Computed values

With DFT-PBEsol, we obtain for ZnHgCd2Se2S2 (Pmm2) a B_0 of 59 GPa.
With DFT-PBEsol, we obtain for tungsten monosulfide (I41md) a lowest zone-center optical phonon frequency (negative if imaginary) of 44.89 cm-1.